Crystal & Space group & Theory & Computed direct gap E$_{g}$,dir [eV] & experiment \\
\hline
scandium nitride & R3m, rhombohedral & HSE & 3.875 & ScN (rock-salt, Fm-3m): smallest direct gap = 2.1 eV \\